First-principles data

1. MgZn4Te5 (R3m), (11-20) surface, 6.6 Å film: GGA-PBE surface energy 0.26 J/m²
2. RbSn<sub>3</sub> intermetallic (P6<sub>3</sub>/mmc), (0001) slab, 8.1 Å film: GGA-PBEsol mean distance to the nearest neighbour 3.122 Å, distance between the film's outermost nuclei 6.325 Å, shortest distance between two atoms 2.942 Å